PET-MAD-S 1.6 (machine-learned potential) run on Pd2SiGe (Pmc21), (010) surface, 6.2 Å film finished: surface formation energy = 1.57 J/m2
DFT (PBE) run on Ge2 Hf2 Ni1 Pt1 (No. 160) finished: hole effective mass (harmonic mean over directions) = 0.556 m0
DFT (PBE) run on C1 Ge3 Si3 Sn1 (010) surface (No. 8), slab thickness = 3.8 Å finished: computed bandgap = 0.72 eV
optB88-vdW run on 1T-NbS2 (P-3m1), sheet, 5 layers finished: WF = 5.63 eV